DFT results

Q: What does HSE06 give for an arsenic-on-selenium substitution (As_Se) (site 1 of 3) in Mg2Cd3Se5 [I-4m2] (1 in 25) (remark: doubtful: it includes the strain energy of another functional's geometry)?
A: The substitution energy is 2.78 eV.

Q: What does HSE06 give for CaLaAgTe3 [Cmcm]?
A: The theoretical band gap is 1.51 eV.

Q: What does WC give for TiMnCoGe [F-43m] (remark: doubtful: the gap is so narrow that the bands may be crossed or inverted)?
A: The theoretical band gap is 0.05 eV.

Q: What does PBEsol give for the DyMn2Ge2(100) surface [I4/mmm] (7.8 Å film)?
A: The work function is 4.09 eV.

Q: What does PBEsol give for PdTl2Br5Cl [I4mm]?
A: The highest zone-centre vibration of the computed cell is 317.4 cm⁻¹.

Task: estimate the PBEsol result for AgSn4Sb5 [I4/mmm].
Answer: lowest optical phonon at the zone centre (negative if imaginary) 15.85 cm⁻¹

Q: What does HSE06 give for Ga substituting for Si in Ti2RhSi2 [P4/mbm] (1 in 12)?
A: The substitution energy is 0.94 eV.

Task: estimate the PBEsol result for the Sc2InN(001) surface [Cmcm] (11.2 Å film).
Answer: density of states within about 0.2 eV of the Fermi level 0.594 states/eV per atom

Task: estimate the LDA result for Mg substituting for Al in AlSBr [C2/m] (1 in 12).
Answer: net spin moment of the cell 0.997 μB and largest spin moment on one atom 0.582 μB

Q: What does AM05 give for neutral carbon in an interstitial position (C_i) in Rh4Ni [I4/mmm] (25-atom cell, Rh-rich) (remark: doubtful: it includes the strain energy of another functional's geometry)?
A: The defect formation energy is 0.40 eV.

Task: estimate the r2SCAN+D3(BJ) result for the neutral oxygen vacancy (V_O) (site 4 of 12) in BaPdI4O12 [P1] (36-atom cell, from the pure elements).
Answer: defect formation energy 1.81 eV

Q: What does PBEsol give for a neutral copper-on-aluminum antisite defect (Cu_Al) (site 2 of 3) in IrNiCu2Al4 [Cmm2] (32-atom cell, from the pure elements)?
A: The defect formation energy is 0.31 eV.

Task: estimate the HSE06 result for the Cs2AgCuBr6(100) surface [I4/mmm] (11.1 Å film).
Answer: ionization potential 6.76 eV

Task: estimate the SOGGA result for hexagonal tungsten(VI) oxide [P6/mmm].
Answer: theoretical widest gap near the Fermi level 0.579 eV and theoretical gap between filled and empty levels 0.579 eV
In experiments on WO3 (hexagonal, P6/mmm), the optical gap is 3.17 eV (nanostructure, hydrothermal nanosheet film grown with 20% ethanol, UV-Vis Tauc plot).

Task: estimate the HSE06 result for a lead-on-aluminum substitution (Pb_Al) in Heusler MnFe2Al (1 in 8) (remark: not the ground state).
Answer: density of states within about 0.4 eV of the Fermi level 0.450 states/eV per atom, spin polarisation near the Fermi level -41.24 %, net spin moment of the cell 63.98 μB and largest spin moment on one atom 3.474 μB

Q: What does r2SCAN give for the neutral phosphorus vacancy (V_P) (site 2 of 4) in In2Ga3P4As [Imm2] (30-atom cell)?
A: The theoretical widest gap near the Fermi level is 0.336 eV and the theoretical gap between filled and empty levels is 0.000 eV.